First-principles data

Within SevenNet-l3i5+D3(BJ) (machine-learned potential), a Ni-for-Co substitution in NbCoSn in I-4m2 (doped at 1 in 8, biaxially strained by -1.5% in the (001) plane) is found to have a ΔE_sub of -0.2 eV.